r²SCAN run on tetragonal Ti8W (I4/mmm, No. 139) finished: calculated band gap = 0.00 eV